Simulation summary

compound & case & functional & remark & electronic free energy relative to AbC AcB stacking with 3×10¹³ electrons per cm² [meV per unit cell] \\
\hline
anti-aligned PtS$_{2}$ bilayer with a lateral offset midway between those of AbC AcB and AbC BaC stacking & bottom-up stacking notation, uppercase anions, clamped-ion calculation with symmetric dual-gate doping and 300 K carriers & rev-vdW-DF2 & not checked against measurements & 24.41 \\